Computed values

Crystal  Space group  Theory  Result
tetragonal HfMgZr2  P4/mmm  r2SCAN  Hf 5d electron count per atom (filled states) 3.0; occupied Hf 5d band centre relative to E_F -1.55 eV; Zr 4d electron count per atom (filled states) 3.3; occupied Zr 4d band centre relative to E_F -1.33 eV
Ga3Sn  Cmcm  r2SCAN  ρ_calc 6.63 g cm⁻³